Computed values

dissociation of adsorbed Ni(CH2CHCH2)2 into adsorbed Ni(CH2CHCH2) and CH2CHCH2 on Si-terminated NiSi2(111) with 15.6 preadsorbed Ni atoms per nm², 1.15 nm² cell / optB88-vdW//rev-vdW-DF2 (remark: this method puts whole depositions too far uphill; an adsorbed state may be short-lived) / reaction energy E_rxn, non-interacting separate adsorbates -0.17 eV
the aqueous cleavage of the Si-N bond of SiF3-NHSiH3 (a cluster model of silicon nitride) by acid hydrolysis with H3O⁺, 2 further explicit waters, etchant at 1 mol/L, associative path / ωB97M-V/SMD//B3LYP-D4 (remark: this method missed its lab check) / IM3 adduct electronic energy (vs. free reactants) -85.4 kJ mol⁻¹ / electronic energy of the fourth transition state relative to the separated reactants (Si-O breaks and H transfer) -43.3 kJ/mol / E(adduct INT4) − E(separated reactants) -65.6 kJ mol⁻¹ / electronic energy of the fifth transition state relative to the separated reactants (Si-N breaks and 2 H transfers) -26.4 kJ/mol / ΔE_elec of the product complex vs. separated reactants -93.9 kJ mol⁻¹
boron nitride [F-43m], nitrogen recoil atom, bonded to 4 B, 184-atom cell at 0 K, kicked about 3° off [-1-1-1], 3° from pointing at a bonded neighbour, on a line that passes 0.1 Å from the B atom 1.6 Å ahead, one trajectory after a recoil of 97.2 eV / RPBE on r²SCAN geometries (remark: not checked against measurements) / trajectory maximum of E_pot − E_pot(perfect crystal) 65.45 eV
beta-gallium(III) oxide [C2/m], S_O-Li_Ga associate, charge +1, spin 1/2, on the Ga site with 4 O at a mean 1.84 Å and the O site with 3 Ga at a mean 1.91 Å, about C1 symmetry, nucleus: S with 1 O at 1.59 Å, 1 Ga at 2.38 Å and 1 Li at 2.47 Å, part of the defect and with the most spin / HSE06 (remark: this charge is never the stable one; the isotropic part lacks core polarization) / ³³S HFC tensor principal component (smallest in magnitude) -36.8 MHz / ³³S A-tensor eigenvalue with the middle absolute value -42.0 MHz / sulfur-33 hyperfine interaction principal value of greatest magnitude 181 MHz
surface reaction CF2CCHC(CF2)O* → CFCCHC(CF2)O* + F* over θ-CuAl2(101) (Al/Cu termination) / rev-vdW-DF2 (remark: not checked against measurements; the surface itself rearranges) / reaction energy E_rxn, non-interacting separate adsorbates -1.52 eV
tantalum trialuminide [I4/mmm], D022 structure, under a constant hydrostatic pressure of 4 GPa, in tension along [001], other stresses relaxed, stress and strain counted from the hydrostatic state / r2SCAN (remark: past the first instability in r2SCAN) / dilatation at 17.5% applied strain in tension 13.6 % / dilatation at 20% applied strain in tension 15.7 % / dilatation at 22.5% applied strain in tension 17.7 % / dilatation at 25% applied strain in tension 19.8 % / dilatation at 27.5% applied strain in tension 22.0 % / dilatation at 30% applied strain in tension 24.1 %
tungsten disulfide, sulfur recoil atom, 2H polytype, bonded to 3 W, 150-atom cell at 0 K, at r2SCAN+rVV10's lattice, kicked along [0.7 0.3 -1 0.48], 31° from pointing at a bonded neighbour, on a line that passes 0.8 Å from the S atom 4.4 Å ahead, one trajectory after a recoil of 56.3 eV / RPBE on r²SCAN geometries (remark: not checked against measurements) / trajectory maximum of E_pot − E_pot(perfect crystal) 39.67 eV
HZO [Pc], Ti_Hf-La_Zr associate, an ordered alloy, in its lowest form at each charge / r2SCAN (remark: the supercell may bias an open shell's anisotropy; not checked against measurements) / lowest principal elastic dipole moment at charge -2 and EF = Ev (positive sign: defect expands the lattice) 11.6 eV / P2 (principal elastic dipole components ordered P1 ≤ P2 ≤ P3, positive = expansive), q = -2, EF = E_VBM 16.5 eV / most positive principal value of the elastic dipole tensor for charge state -2, Fermi level pinned at the VBM (positive for an expansive defect) 25.2 eV
bare Mo(110), Si atom (in C8H21N2Si; bonded to H and 2 N, and to 4 Mo of the surface) of reacted SiH2(NHtBu)2 (split into C8H21N2Si (on Mo) and H (on Mo)), coverage 0.65 per nm² / PBEsol ΔSCF on r²SCAN+rVV10 geometries (remark: its lab check passed, but had no case like this; other products may be lower) / Si 2p3/2 core-level binding energy relative to EF (calibrated against one experimental peak) 100.24 eV
Co(CO)3(NO)* → Co(CO)2(NO)* + CO* on the (100) face of CoSi, Co/Si-terminated, with 6.8 Cl nm⁻² preadsorbed, 1.17 nm² cell / harmonic transition-state theory on r²SCAN+rVV10//rev-vdW-DF2 (remark: the same calculation in rev-vdW-DF2 missed its lab check on clean surfaces' barriers; the surface itself rearranges; the layer rearranges into a higher form than its reference, and a lower one may exist; the slab's lower magnetic state isn't used; may be too fast, as any rise to the separated fragments isn't counted) / log10 of the reactive sticking coefficient at 300 °C, neglecting site blocking by the layer -0.3
Zn substituting for Hf near the a-HfO2/a-InGaZnO4 interface, 2.6 Å into the amorphous HfO2 from interface 2, at a site bonded to 6 O / HSE06 (remark: one site in one model) / integrated spin density in charge state -1 1 μ_B / nearest-neighbor distance of the Zn atom, to O, charge state -1 1.935 Å / IAO charge of the Zn atom, charge state -1 1.52 e / Hirshfeld spin on the main spin-bearing atom, O, q = -1 0.68 μ_B
hydroxylated anatase TiO2(001), with 4.7 terminal OH per nm², O atom (in C6H18N3O3Ti; bonded to H and O; donating an H bond to O) of the adsorbed product of the step O-Ti(NMe2)3* + O3 → O-Ti(NMe2)2(NMeCH2-OOOH)* (earlier: Ti(NMe2)4 binds at O-H and loses NMe2 as HNMe2), coverage 0.78 per nm² / PBEsol ΔSCF on r²SCAN+rVV10 geometries (remark: its lab check passed, but had no case like this; the real surface's full reconstruction is left out; the product may have lower forms; less sure, as electrons probably drifted into a level that the hole pulls down) / binding energy Eb of the oxygen 1s level with respect to the vacuum level of the surface without adsorbates (calibrated to one measured line) 538.95 eV / XPS chemical shift of O 1s from the substrate component 3.27 eV
α-Ga2O3 (R-3c) doped with Cl on 1.04% of the O sites (6.5×10²⁰ cm⁻³), periodic array of neutral dopants, at the undoped r2SCAN lattice, no spin-orbit coupling / LAK on r²SCAN geometries (remark: not checked against measurements) / EF − EC (rigid-band approximation, undoped host at the same electron concentration) 0.864 eV / DOS at the Fermi level in the rigid-band approximation (undoped host, same electron density) 1.3e+21 per eV per cm³
interstitial H in amorphous Sn-Zn oxide (Sn:Zn = 1:2), 154-atom sample no. 6, Fermi level at the conduction band minimum, against ½H2 / HISS (remark: a learned potential made the glass; the activation energy is too high, to judge by measurements on In-Ga-Zn oxides) / E_f + Em (lowest formation energy, long-range migration barrier), q = +1 0.72 eV
cobalt [Fm-3m], in tension along [100], other stresses relaxed / PBEsol (remark: past the first instability in PBEsol) / dilatation at 15% applied strain in tension 6.4 % / dilatation at 17.5% applied strain in tension 7.9 % / dilatation at 20% applied strain in tension 9.5 % / dilatation at 22.5% applied strain in tension 10.9 % / dilatation at 25% applied strain in tension 12.3 % / dilatation at 27.5% applied strain in tension 13.8 %
In-Ga-O in the amorphous phase (In:Ga at. ratio 1:1), O atom (bonded to 1 In and 2 Ga; 2.39 Å from the defect) at interstitial H (charge +1; as a hydroxyl; nearest metals In at 2.5 Å, Ga at 2.5 Å, Ga at 2.7 Å, Ga at 3.1 Å and Ga at 3.1 Å) / HSE06 on r²SCAN geometries (remark: such values missed their lab check; a learned potential made the glass; includes a lasting rearrangement of the glass) / nuclear quadrupole coupling constant C_Q of ¹⁷O 3.76 MHz
TiN [Fm-3m], adsorbed atomic H on the (100) surface, unreconstructed, with the step along [010], on the vicinal (501) surface with terraces 10.5 Å wide, one H per 8.4 Å of step, with H in the terrace's middle, bonded to 1 N of the terrace / PBEsol / vertical distance above the unrelaxed terrace plane 1.55 Å / nearest H–N separation 1.04 Å
gaseous S(OiPr)2, name: diisopropoxosulfur / ωB97X-D3(BJ) / centre-to-ligand S–O distance 1.626 Å / angle subtended at S by two O atoms 106 degrees
monoclinic HfO2(001)/amorphous SiO2 stack, Hf atom (bonded to 6 O at 2.06 to 2.23 Å; 1.9 Å from the defect's centre; 1.5 Å into the monoclinic HfO2 from the interface) at an O vacancy (charge +1; spin moment 1 μB; 0.7 Å into the monoclinic HfO2 from the interface) in a stack / HSE06 ΔSCF (remark: atoms' shifts narrowly missed their lab check; one small model of the interface; the mean of any spin-split line; includes a move of the unpaired electrons, which photoemission may not show; the frozen core made Hf's shifts 21% too large in test molecules) / Hf 4f CLS vs. the average BE in the defect-free m-HfO2 interior 0.27 eV
uncovered Pt(111) substrate, one impact of a neutral 4 eV Xe atom, incident at 45° from the normal, on a line that passes 0.89 Å from Pt at the top and 1.11 Å from Pt at the top, slab at 0 K / r²SCAN molecular dynamics (remark: one trajectory, not a mean) / Xe projectile depth at deepest penetration (from the topmost host atom, positive downward) -2.05 Å / minimum projectile–Pt distance along the trajectory 2.25 Å / largest kinetic energy acquired by a recoiling Pt atom of the target 0.95 eV
monoclinic HfO2 [P21/c], La on Hf's site next to Zr on Hf's site, charge -1, atom: Hf with 7 O at 2.04 to 2.25 Å, 3.4 Å from the defect / r2SCAN / net Bader charge on Hf in the ground state 2.63 e / Bader charge difference Δq of Hf (defective minus pristine crystal) -0.02 e
gas-phase dissociative electron attachment e⁻ + Zr(SiMe3)(OMe)3 → Zr(OMe)3⁻ + SiMe3 / PBE0-D3(BJ)//ωB97X-D3(BJ) (remark: not checked against measurements) / thermochemical threshold at 0 K 2.25 eV
(Na, Nb) co-substituted perovskite CaTiO3 (1 Na on Ca sites and 1 Nb on Ti sites per 8 formula units), one quasi-random cell, stress-free, space group P1, pseudocubic axes a ≤ b ≤ c / r²SCAN+rVV10 (remark: this method missed its lab check; the perovskite cell's tilts and polarity may come from its cation order; the cell is polar, so this may be a frozen ferroelectric's response; its force constants are noisier than usual) / ω_soft (E ∥ a) 100 1/cm / polar soft-mode frequency ωSM along b 60 1/cm / soft-mode frequency (E ∥ c) 98 1/cm / soft-mode fraction of the ionic dielectric tensor component ε_ion,aa 0.35 / proportion of the ionic dielectric response along b arising from the soft phonon 0.63 / fractional soft-mode contribution to ε_ion along c 0.11
diamond cubic silicon [Fd-3m], interstitial vanadium adjacent to substitutional Au, charge -1, spin 3/2, about C3v symmetry, nucleus: V with 9 Si at 2.49 to 2.72 Å and 1 Au at 2.61 Å, part of the defect and with the most spin / PBEsol on HSE06 geometries (remark: not checked against measurements; sensitive to the k-mesh) / ⁵¹V quadrupolar coupling constant 1.43 MHz